Calculated properties

AlGa5P2As4 (space group Pmm2, #25) by LDA+SOC -> hole mass (harmonic mean over directions) 0.139 m_e
Zn3PbS2Se2 (space group Pmm2, #25) by r2SCAN meta-GGA -> hole mass (harmonic mean over directions) 0.389 m_e
AlGaZnSe2TeS (space group P1, #1) by r2SCAN meta-GGA (remark: doubtful) -> hole mass (harmonic mean over directions) 0.565 m_e
ordered Mg0.5Zn0.5S (space group Pmc21, #26), -1.2% uniaxial strain along [010] by DFT (PBEsol) -> hole mass (harmonic mean over directions) 0.643 m_e, energy relative to the unstrained cell 0.664 meV/atom, uniaxial stress, positive in tension -0.804 GPa
C2N2O6S2 (space group C2/c, #15), at 4.5 GPa by DFT-LDA (remark: doubtful) -> hole mass (harmonic mean over directions) 4.782 m_e
AlNi2Hf2As (space group I-42d, #122), +2% uniaxial strain along [001] by r²SCAN+rVV10 (remark: doubtful) -> hole mass (harmonic mean over directions) 0.648 m_e
AlIn3ScN5 (space group Imm2, #44) by DFT (PBEsol) -> hole mass (harmonic mean over directions) 0.701 m_e, shear modulus (Hill average) 55.23 GPa, Young's modulus (Hill average) 147.4 GPa, Poisson's ratio (Hill average) 0.335, longitudinal speed of sound in a polycrystal 6.229 km/s
Ge2SeTe (space group Pmn21), +1.2% biaxial strain in the (010) plane by GLLB-SC -> hole mass (harmonic mean over directions) 0.321 m_e
C6HF5O (space group Cc, #9), -2% uniaxial strain along [100] by rVV10 (remark: doubtful) -> hole mass (harmonic mean over directions) 6.405 m_e
Bi6O8Se (space group R-3, #148), on the lattice of Bi6O8S by DFT (PBEsol) -> hole mass (harmonic mean over directions) 1.694 m_e, median energy of the optical transitions 4.546 eV
C14H8S2 (space group P21/c, #14) by r²SCAN+D4 -> hole mass (harmonic mean over directions) 3.030 m_e
C6H8Cl2N2Pd (space group P2/c), -1% biaxial strain in the (010) plane by rVV10 -> hole mass (harmonic mean over directions) 1.091 m_e, energy relative to the unstrained cell 0.315 meV/atom, mean in-plane stress, positive in tension -0.483 GPa